Relaxed structures from a DFT study of interstitial H near the interface of amorphous ZrO2 on amorphous Al2O3

They can include metastable forms and reference structures, such as a clean host or a free molecule. Learned potentials proposed many of the starting structures, and made any amorphous part.

A periodic cell (Al52HO158Zr40, charge -1), relaxed in r2SCAN:
251
Lattice="11 0 0 0 11 0 0 0 23.5601" pbc="T T T"
O 0.726 4.509 0.074
Zr 1.128 9.587 0.134
Zr 0.003 6.538 0.211
Zr 4.644 2.23 0.446
O 9.606 3.058 0.495
O 3.838 5.393 0.496
O 6.825 7.147 0.49
O 2.419 0.097 0.732
Zr 8.105 1.773 0.799
O 9.687 7.96 1.097
Zr 7.827 8.807 1.095
Zr 4.353 10.003 1.078
O 1.286 7.758 1.364
O 4.24 7.78 1.449
O 8.377 10.877 1.395
O 0.922 1.915 1.534
O 7.46 4.954 1.559
O 6.15 9.741 1.849
Zr 5.41 5.765 1.9
O 4.406 1.056 2.034
O 5.005 3.667 2.027
Zr 0.015 3.702 2.127
O 10.217 5.618 2.056
O 0.576 10.005 2.274
O 6.991 1.692 2.594
Zr 2.007 0.602 2.78
O 3.251 9.857 2.84
Zr 10.666 8.307 2.886
O 1.68 4.283 2.979
O 8.454 9.03 3.134
Zr 8.404 5.349 3.324
O 6.744 6.725 3.316
Zr 2.988 7.909 3.307
O 3.977 6.124 3.396
Zr 7.359 10.805 3.385
Zr 5.185 2.365 3.61
O 9.543 3.546 3.604
O 1.197 7.101 3.88
O 3.265 1.628 4.119
O 7 3.979 4.211
O 8.985 0.677 4.284
O 9.461 6.995 4.281
O 0.927 0.793 4.498
Zr 2.714 4.863 4.537
O 6.085 9.616 4.515
O 4.457 3.884 4.74
O 10.995 9.084 4.839
Zr 7.511 7.961 4.877
Zr 8.345 2.518 5.036
O 6.444 1.512 5.165
O 3.439 8.3 5.227
O 1.732 3.381 5.611
Zr 10.377 10.843 5.572
O 7.569 6.039 5.735
Zr 0.133 7.177 5.727
O 8.589 9.502 5.773
Zr 2.333 1.417 5.988
Zr 5.913 4.751 5.998
O 1.718 5.887 6.055
Zr 4.796 9.446 6.173
O 4.169 0.415 6.29
O 10.044 1.992 6.296
O 10.238 5.449 6.448
O 4.254 5.895 6.511
O 7.767 3.539 6.71
O 6.462 8.295 6.65
O 1.328 10.858 6.792
O 4.912 3.248 7.193
Zr 0.724 4.164 7.205
Zr 5.779 1.386 7.436
O 1.029 8.05 7.362
O 7.8 0.778 7.597
Zr 8.489 5.371 7.611
Zr 2.924 6.897 7.612
O 9.961 10.464 7.627
Zr 7.858 9.534 7.676
O 1.607 2.377 7.906
O 6.447 5.309 8.011
O 8.916 7.545 7.952
O 3.708 8.762 7.98
O 5.832 10.326 7.965
Zr 9.53 1.618 8.257
O 10.019 3.77 8.428
Zr 0.769 9.829 8.441
O 1.594 5.468 8.497
O 3.968 1.004 8.881
Zr 5.091 4.222 9.015
O 6.173 2.408 9.235
O 4.1 6.082 9.425
O 0.04 0.788 9.521
Zr 4.308 10.062 9.546
O 8.603 5.592 9.649
O 8.467 9.534 9.665
Zr 2.236 1.779 9.777
O 3.217 3.659 9.78
O 2.189 10.423 9.847
Zr 9.421 7.521 9.989
O 8.929 2.191 10.125
O 0.074 8.719 10.053
O 5.813 8.515 10.159
O 2.291 7.431 10.315
Zr 2.133 5.362 10.473
Zr 9.616 4.074 10.629
O 0.825 3.743 10.654
O 5.781 10.984 10.736
Zr 5.616 1.931 11.131
O 5.611 4.083 11.065
O 10.656 6.099 11.115
Zr 4.497 7.287 11.08
Zr 7.256 9.69 11.252
Zr 10.174 0.85 11.449
O 3.691 1.639 11.459
O 3.697 9.13 11.478
Zr 1.572 8.967 11.578
O 8.403 7.898 11.655
O 1.277 1.444 11.769
O 8.19 0.412 11.98
O 8.258 4.479 12.178
O 3.248 5.918 12.2
O 6.162 6.583 12.236
O 10.174 2.726 12.276
Al 6.533 4.853 12.29
O 10.927 10.11 12.307
Al 0.879 3.185 12.373
Al 2.728 1.234 12.913
Al 10.778 6.3 12.886
O 6.454 2.154 12.968
O 1.143 7.471 13.048
O 0.664 4.789 13.233
Al 7.526 7.382 13.161
O 6.932 9.133 13.226
O 2.104 10.474 13.399
Al 8.107 1.379 13.545
O 2.22 2.914 13.548
O 9.105 6.353 13.713
O 4.24 0.649 13.823
Al 2.745 6.597 13.803
O 9.8 0.747 13.889
O 6.619 4.642 14.057
Al 8.409 4.58 14.141
O 3.558 8.195 14.143
Al 0.304 10.683 14.061
Al 5.604 1.55 14.414
Al 3.573 10.018 14.423
O 8.65 2.85 14.482
O 4.372 5.87 14.663
O 7.015 0.504 14.753
Al 1.519 4.088 14.843
O 6.76 7.307 14.929
Al 6.842 9.739 14.881
O 0.854 1.203 15.069
Al 10.222 2.128 15.101
Al 4.904 7.537 15.185
Al 5.396 4.627 15.308
O 1.942 5.832 15.256
O 10.812 9.649 15.413
O 10.833 3.832 15.511
O 5.172 9.502 15.463
O 5.201 2.831 15.571
O 8.221 9.179 15.834
O 3.042 10.785 15.945
O 8.422 5.218 15.971
Al 8.2 7.301 16.078
Al 2.18 1.331 16.216
O 2.379 3.19 16.168
O 9.973 7.08 16.391
O 9.645 1.222 16.513
Al 9.325 10.42 16.544
Al 10.233 5.184 16.619
Al 0.042 8.454 16.695
O 4.299 7.359 16.847
Al 2.244 6.247 16.994
O 5.846 4.899 17.056
Al 4.326 10.286 17.167
Al 5.483 2.393 17.329
O 1.611 7.915 17.34
O 5.279 0.718 17.429
O 7.227 2.839 17.541
Al 7.63 4.648 17.501
O 0.693 5.517 17.564
Al 8.502 1.654 17.747
O 7.352 7.156 17.666
O 10.323 9.681 17.834
O 8.007 10.976 17.791
O 2.466 1.534 17.92
Al 2.507 3.372 17.963
Al 5.604 7.61 17.983
O 9.548 4.345 18.094
O 3.163 5.17 18.074
O 5.524 9.331 18.198
O 2.947 10.06 18.377
O 4.374 3.149 18.554
Al 4.871 4.959 18.613
Al 2.105 8.654 18.874
Al 6.876 10.229 18.875
O 1.125 3.541 19.127
Al 0.123 5.055 19.241
O 7.598 5.108 19.247
O 9.132 2.024 19.321
O 5.295 6.563 19.333
Al 2.65 0.505 19.43
Al 8.018 6.948 19.425
Al 10.655 10.362 19.447
O 9.748 6.829 19.636
O 0.81 0.634 19.668
O 7.682 8.844 19.668
Al 8.793 3.816 19.762
O 0.659 8.971 19.855
O 6.68 0.424 20.233
O 1.099 6.226 20.235
O 3.03 7.916 20.155
O 2.7 2.01 20.444
Al 0.936 2.283 20.368
O 5.307 4.399 20.407
Al 3.932 3.205 20.59
Al 10.978 7.545 20.629
O 9.434 10.754 20.641
Al 8.241 1.25 20.705
O 10.22 4.239 20.723
O 3.77 10.659 20.683
O 7.815 3.009 21.029
Al 2.681 6.319 21.023
Al 5.741 6.035 21.107
O 7.267 6.944 21.133
O 2.958 4.543 21.35
Al 3.953 8.932 21.31
Al 5.27 0.29 21.434
Al 7.205 8.672 21.356
O 5.042 2.202 21.578
O 5.644 9.372 21.618
Al 6.358 3.423 21.818
O 4.371 6.928 21.871
O 0.376 2.383 22.066
H 1.648 0.1 22.196
O 0.016 8.086 22.327
Al 9.346 10.564 22.4
O 8.288 0.958 22.478
Al 10.325 3.843 22.539
O 6.397 5.033 22.51
O 8.253 9.214 22.644
O 2.013 6.423 22.739
O 9.371 5.49 22.92
O 3.177 8.909 22.985
Al 2.5 4.553 23.123
O 5.073 0.321 23.227
Al 1.385 1.446 23.319
O 2.795 2.765 23.38
O 10.7 10.876 23.392
O 6.554 2.713 23.501
Al 7.704 5.69 23.486
Al 3.517 7.114 23.496

A periodic cell (Al52HO158Zr40, charge +1), relaxed in r2SCAN:
251
Lattice="11 0 0 0 11 0 0 0 23.5601" pbc="T T T"
Al 7.741 5.705 -0.002
O 0.688 4.49 0.14
Al 3.289 7.135 0.128
Zr 0.041 6.539 0.184
Zr 1.071 9.469 0.341
Zr 4.578 2.26 0.428
O 9.522 3.002 0.421
O 7.09 7.247 0.544
O 2.288 0.149 0.555
O 3.748 5.398 0.556
Zr 8.01 1.761 0.79
O 8.821 10.914 0.833
Zr 8.033 8.915 1.046
O 10.084 8.261 1.056
Zr 4.485 9.984 1.122
O 1.68 7.547 1.275
O 4.397 7.77 1.473
O 7.414 4.964 1.612
O 0.813 1.934 1.655
O 6.386 9.933 1.769
Zr 5.335 5.772 1.913
O 4.341 1.057 2.003
O 4.966 3.64 2.026
O 10.189 5.833 2.116
Zr 10.992 3.795 2.155
O 0.73 9.817 2.371
O 7.02 1.531 2.559
Zr 2.046 0.588 2.765
O 3.307 9.863 2.752
O 1.577 4.312 3.091
Zr 10.609 8.079 3.064
O 8.497 9.024 3.092
Zr 2.946 7.909 3.289
Zr 8.283 5.32 3.409
O 3.906 6.112 3.395
O 6.63 6.69 3.388
Zr 5.173 2.356 3.589
O 9.483 3.589 3.576
Zr 7.328 10.735 3.665
O 1.2 7.078 3.925
O 9.077 0.725 4.146
O 3.285 1.571 4.117
O 6.914 3.873 4.207
O 9.343 6.968 4.38
O 0.964 0.741 4.468
O 5.953 9.457 4.471
Zr 2.652 4.96 4.642
O 4.386 3.858 4.713
Zr 7.424 7.894 4.9
Zr 8.359 2.482 5.003
O 10.835 8.965 4.983
O 6.51 1.325 5.078
O 3.376 8.342 5.208
Zr 10.385 10.847 5.515
O 8.342 9.748 5.593
O 1.787 3.373 5.654
O 7.502 5.932 5.691
Zr 2.341 1.389 5.989
Zr 5.804 4.71 6.001
Zr 10.881 7.142 6.067
O 1.576 5.903 6.168
Zr 4.728 9.404 6.206
O 4.153 0.385 6.291
O 10.001 1.937 6.278
O 10.17 5.167 6.29
O 4.131 5.867 6.455
O 7.686 3.428 6.698
O 6.493 8.268 6.686
O 1.289 10.849 6.773
O 4.848 3.224 7.207
Zr 0.717 4.112 7.228
Zr 5.724 1.389 7.509
Zr 8.475 5.226 7.539
O 1.071 8.074 7.458
O 9.325 7.342 7.613
Zr 7.797 9.676 7.591
O 9.901 10.435 7.557
O 7.754 0.791 7.686
Zr 2.849 6.886 7.692
O 1.56 2.311 7.923
O 5.808 10.319 7.949
O 6.41 5.274 7.976
O 3.734 8.725 8.002
Zr 9.526 1.604 8.272
O 9.981 3.725 8.419
Zr 0.731 9.871 8.46
O 1.529 5.436 8.555
O 3.982 0.997 8.874
Zr 5.077 4.213 9.054
O 6.163 2.416 9.257
O 4.087 6.059 9.432
O 10.976 0.724 9.526
O 8.393 9.301 9.504
O 8.597 5.593 9.562
Zr 4.304 10.047 9.577
Zr 2.243 1.781 9.797
O 3.202 3.642 9.802
O 2.182 10.435 9.828
Zr 9.46 7.457 9.914
O 8.925 2.18 10.141
O 0.051 8.72 10.05
O 5.794 8.509 10.174
O 2.276 7.412 10.286
Zr 2.097 5.352 10.52
O 0.801 3.71 10.633
Zr 9.598 4.062 10.631
O 5.836 10.971 10.689
O 5.596 4.062 11.092
O 10.659 6.079 11.087
Zr 4.493 7.269 11.085
Zr 5.635 1.903 11.165
Zr 7.288 9.633 11.206
Zr 10.177 0.855 11.486
O 3.714 1.573 11.459
O 3.679 9.12 11.46
O 8.463 7.858 11.603
Zr 1.56 8.963 11.578
O 1.289 1.443 11.761
O 8.203 0.367 11.956
O 8.256 4.479 12.152
O 3.262 5.925 12.203
O 6.185 6.58 12.217
O 10.18 2.739 12.291
Al 6.533 4.848 12.301
O 10.937 10.106 12.312
Al 0.889 3.184 12.366
Al 2.736 1.23 12.927
Al 10.787 6.302 12.866
O 6.467 2.131 12.989
O 1.147 7.476 13.02
Al 7.569 7.364 13.133
O 0.716 4.812 13.183
O 6.982 9.116 13.179
O 2.116 10.463 13.392
O 2.244 2.928 13.521
Al 8.112 1.353 13.551
O 9.13 6.34 13.694
Al 2.763 6.605 13.802
O 4.229 0.661 13.869
O 9.819 0.744 13.871
O 6.648 4.654 14.062
O 3.567 8.197 14.13
Al 0.326 10.674 14.071
Al 8.432 4.575 14.153
Al 3.573 10.013 14.434
Al 5.618 1.532 14.456
O 8.661 2.841 14.474
O 7.033 0.47 14.741
O 4.404 5.882 14.654
Al 1.558 4.106 14.827
O 6.791 7.34 14.919
Al 6.874 9.697 14.859
O 0.889 1.215 15.028
Al 10.252 2.145 15.073
O 1.972 5.853 15.248
Al 4.921 7.549 15.174
Al 5.419 4.639 15.31
O 5.189 9.492 15.439
O 10.858 3.861 15.466
O 10.848 9.67 15.455
O 5.219 2.855 15.568
O 8.262 9.184 15.83
O 8.461 5.237 15.967
O 3.019 10.739 15.974
O 2.408 3.187 16.144
Al 8.23 7.323 16.086
Al 2.2 1.329 16.2
O 10.003 7.108 16.422
O 9.705 1.246 16.497
Al 9.37 10.437 16.542
Al 10.286 5.215 16.604
O 4.284 7.363 16.84
Al 0.072 8.484 16.76
Al 2.326 6.299 16.987
O 5.871 4.921 17.061
Al 4.352 10.285 17.154
O 5.289 0.733 17.323
Al 5.512 2.405 17.317
O 1.649 7.956 17.402
O 7.252 2.867 17.49
Al 7.66 4.67 17.489
O 0.768 5.527 17.526
O 8.035 0.008 17.728
Al 8.524 1.685 17.689
O 7.358 7.157 17.671
O 2.46 1.558 17.911
Al 2.533 3.406 17.931
O 10.342 9.729 17.886
O 3.22 5.16 18.041
Al 5.598 7.596 17.984
O 9.623 4.398 18.098
O 5.561 9.327 18.166
O 3.051 10.093 18.469
O 4.417 3.138 18.592
Al 4.912 4.955 18.625
Al 6.923 10.234 18.802
Al 2.149 8.693 18.942
O 1.204 3.573 19.142
Al 0.188 5.084 19.201
O 7.64 5.109 19.238
O 9.108 2.095 19.271
O 5.27 6.562 19.35
Al 2.591 0.542 19.397
Al 8.06 6.96 19.406
Al 10.636 10.411 19.527
O 7.767 8.898 19.635
O 0.798 0.695 19.716
O 9.785 6.855 19.658
Al 8.858 3.861 19.76
O 0.685 9.034 19.904
O 6.702 0.503 20.053
O 1.173 6.266 20.163
O 3.087 7.938 20.203
Al 0.982 2.353 20.396
O 5.397 4.4 20.445
O 2.75 1.973 20.497
Al 8.244 1.295 20.627
Al 4.028 3.159 20.567
Al 0.041 7.561 20.625
O 10.3 4.268 20.718
O 9.454 10.929 20.753
O 3.419 10.569 20.919
Al 2.734 6.309 21.008
O 7.966 3.059 21.147
Al 5.733 6.075 21.148
O 7.25 6.978 21.074
O 3.043 4.515 21.339
Al 7.289 8.693 21.313
Al 4.011 8.847 21.453
O 5.168 2.184 21.577
O 5.721 9.483 21.583
H 3.225 0.093 21.706
Al 5.893 0.388 21.687
Al 6.428 3.492 21.84
O 4.381 6.985 21.963
O 0.404 2.423 22.088
O 7.714 0.785 22.346
O 0.118 8.041 22.338
Al 10.285 3.856 22.523
O 8.417 9.147 22.547
O 6.422 5.107 22.565
Al 9.289 10.694 22.563
O 1.979 6.327 22.664
O 9.395 5.499 22.954
O 0.026 10.974 23.02
Al 2.477 4.542 23.098
O 3.158 8.923 23.099
O 5.024 0.338 23.244
O 2.718 2.767 23.42
Al 1.172 1.504 23.48
O 6.504 2.792 23.545

A periodic cell (Al52HO158Zr40, charge +1), relaxed in r2SCAN:
251
Lattice="11 0 0 0 11 0 0 0 23.5601" pbc="T T T"
O 2.347 0.202 0.005
O 0.69 4.471 0.117
Al 3.28 7.113 0.075
Zr 0.019 6.503 0.181
Zr 1.029 9.405 0.295
Zr 4.597 2.26 0.42
O 9.617 3.042 0.511
O 3.72 5.392 0.541
O 7.065 7.236 0.53
Zr 8.087 1.774 0.811
Zr 4.547 9.937 1.041
O 10.077 8.233 1.053
Zr 8.046 8.886 1.081
O 1.63 7.533 1.268
O 4.382 7.74 1.407
O 8.556 10.919 1.41
O 0.933 1.86 1.618
O 7.434 4.957 1.597
O 6.311 9.763 1.809
O 4.204 1.048 1.946
Zr 5.351 5.763 1.873
O 4.98 3.642 2.003
O 10.246 5.796 2.104
Zr 10.994 3.776 2.159
O 0.725 9.872 2.265
O 6.878 1.56 2.542
O 3.229 9.848 2.554
Zr 2.073 0.602 2.825
O 1.61 4.259 3.08
Zr 10.659 8.052 3.061
O 8.519 8.933 3.126
Zr 2.981 7.896 3.221
Zr 8.278 5.314 3.413
O 3.935 6.112 3.365
O 6.649 6.688 3.37
Zr 7.431 10.782 3.476
Zr 5.175 2.366 3.601
O 9.492 3.567 3.569
O 1.267 7.037 3.893
O 9.09 0.73 4.198
O 3.326 1.554 4.159
O 6.942 3.896 4.221
O 9.41 6.939 4.375
O 1 0.747 4.485
O 6.073 9.56 4.471
Zr 2.65 4.983 4.617
O 4.402 3.901 4.698
Zr 7.469 7.936 4.873
O 10.939 8.966 4.934
O 6.517 1.406 5.111
Zr 8.367 2.491 5.054
O 3.447 8.46 5.075
Zr 10.411 10.823 5.545
O 1.824 3.388 5.66
O 7.53 5.96 5.688
O 8.501 9.649 5.652
Zr 2.369 1.404 6.038
Zr 5.808 4.766 5.99
Zr 10.887 7.145 6.081
O 1.587 5.92 6.172
Zr 4.785 9.441 6.162
O 4.181 0.412 6.313
O 10.056 1.955 6.291
O 10.185 5.166 6.294
O 4.144 5.932 6.433
O 7.712 3.447 6.731
O 6.516 8.3 6.663
O 1.313 10.852 6.783
O 4.868 3.254 7.191
Zr 0.732 4.12 7.223
Zr 5.774 1.418 7.463
Zr 8.488 5.242 7.547
O 1.098 8.09 7.457
O 7.804 0.804 7.634
O 9.374 7.326 7.64
Zr 7.829 9.685 7.59
O 9.943 10.452 7.591
Zr 2.863 6.899 7.714
O 1.583 2.321 7.928
O 5.845 10.353 7.942
O 6.416 5.308 7.966
O 3.759 8.745 7.959
Zr 9.566 1.616 8.275
O 10.008 3.738 8.438
Zr 0.763 9.872 8.48
O 1.53 5.446 8.559
O 4.003 1.016 8.892
Zr 5.1 4.221 9.041
O 6.194 2.426 9.235
O 4.101 6.064 9.427
O 0.018 0.743 9.537
O 8.408 9.293 9.505
O 8.596 5.594 9.575
Zr 4.327 10.054 9.55
Zr 2.26 1.785 9.81
O 3.221 3.653 9.786
O 2.211 10.44 9.835
Zr 9.477 7.452 9.928
O 8.939 2.175 10.138
O 0.07 8.72 10.061
O 5.801 8.51 10.161
O 2.299 7.42 10.277
Zr 2.123 5.345 10.513
O 0.829 3.711 10.65
Zr 9.608 4.062 10.636
O 5.841 10.967 10.695
Zr 5.64 1.905 11.136
O 5.603 4.063 11.079
O 10.663 6.072 11.099
Zr 4.5 7.28 11.086
Zr 7.296 9.63 11.204
Zr 10.191 0.856 11.485
O 3.719 1.609 11.472
O 3.693 9.125 11.465
O 8.471 7.86 11.612
Zr 1.576 8.959 11.593
O 1.299 1.442 11.776
O 8.217 0.356 11.951
O 8.253 4.471 12.152
O 3.263 5.929 12.206
O 6.189 6.579 12.214
O 10.184 2.74 12.285
Al 6.531 4.846 12.293
O 10.953 10.11 12.309
Al 0.894 3.18 12.381
Al 2.748 1.229 12.935
Al 10.787 6.291 12.879
O 6.474 2.123 12.963
O 1.149 7.467 13.026
Al 7.567 7.362 13.136
O 0.706 4.799 13.21
O 6.975 9.113 13.178
O 2.119 10.472 13.414
Al 8.115 1.351 13.539
O 2.234 2.91 13.555
O 9.121 6.326 13.694
Al 2.766 6.596 13.815
O 4.247 0.649 13.854
O 9.823 0.752 13.867
O 6.628 4.639 14.054
Al 8.414 4.567 14.15
O 3.562 8.197 14.148
Al 0.325 10.681 14.072
Al 5.624 1.538 14.431
Al 3.58 10.017 14.45
O 8.65 2.835 14.472
O 7.032 0.474 14.738
O 4.391 5.878 14.667
Al 1.538 4.091 14.849
O 6.78 7.331 14.915
Al 6.856 9.702 14.852
O 0.86 1.202 15.084
Al 10.228 2.132 15.099
Al 4.915 7.546 15.194
Al 5.406 4.628 15.311
O 1.959 5.836 15.258
O 10.813 9.648 15.408
O 10.836 3.843 15.49
O 5.186 9.499 15.457
O 5.218 2.834 15.572
O 8.226 9.185 15.842
O 8.424 5.22 15.97
O 3.041 10.772 15.98
Al 8.198 7.319 16.096
Al 2.183 1.328 16.239
O 2.391 3.186 16.176
O 9.973 7.089 16.391
O 9.64 1.227 16.51
Al 9.324 10.425 16.546
Al 10.24 5.199 16.605
Al 0.052 8.458 16.692
O 4.301 7.364 16.859
Al 2.268 6.266 16.997
O 5.84 4.896 17.069
Al 4.343 10.307 17.187
Al 5.49 2.421 17.338
O 1.625 7.938 17.35
O 5.278 0.748 17.437
O 7.236 2.857 17.542
Al 7.631 4.666 17.502
O 0.71 5.523 17.538
Al 8.501 1.664 17.749
O 7.34 7.164 17.679
O 10.336 9.691 17.827
O 8.02 10.983 17.818
O 2.448 1.544 17.951
Al 2.508 3.392 17.962
Al 5.596 7.625 18.006
O 9.564 4.386 18.106
O 3.176 5.178 18.085
O 5.534 9.35 18.211
O 2.997 10.081 18.448
O 4.379 3.159 18.602
Al 4.886 4.978 18.64
Al 2.118 8.67 18.888
Al 6.894 10.227 18.896
O 1.124 3.556 19.119
Al 0.115 5.066 19.208
O 7.586 5.119 19.247
O 9.106 2.068 19.329
O 5.288 6.584 19.371
Al 10.65 10.372 19.431
Al 2.635 0.513 19.464
Al 7.99 6.952 19.453
O 0.81 0.63 19.74
O 9.72 6.862 19.666
O 7.653 8.836 19.708
Al 8.781 3.847 19.77
O 0.666 8.997 19.866
O 1.101 6.244 20.169
O 3.032 7.915 20.165
O 6.656 0.424 20.26
Al 0.932 2.313 20.348
O 2.689 2.003 20.489
O 5.327 4.421 20.459
Al 3.943 3.203 20.569
Al 10.991 7.554 20.609
O 9.405 10.793 20.583
Al 8.216 1.287 20.708
O 10.215 4.27 20.729
O 3.656 10.645 20.887
Al 2.671 6.304 20.988
O 7.813 3.054 21.07
Al 5.691 6.072 21.179
O 7.245 6.938 21.184
O 2.959 4.531 21.318
Al 7.221 8.673 21.409
Al 3.943 8.843 21.396
Al 5.264 0.277 21.455
O 5.025 2.209 21.598
O 5.635 9.358 21.691
Al 6.338 3.463 21.845
O 4.3 6.95 21.942
O 0.346 2.41 22.04
O 0.063 8.065 22.329
Al 9.435 10.63 22.334
O 8.351 0.994 22.485
Al 10.268 3.853 22.527
O 6.328 5.07 22.613
O 8.364 9.261 22.608
H 2.819 0.046 22.715
O 1.927 6.337 22.654
O 9.368 5.484 22.953
Al 2.464 4.553 23.087
O 3.082 8.896 23.052
O 10.945 10.947 23.122
O 5.131 0.342 23.243
Al 1.186 1.618 23.412
O 2.724 2.799 23.395
O 6.541 2.715 23.508
Al 7.703 5.697 23.524
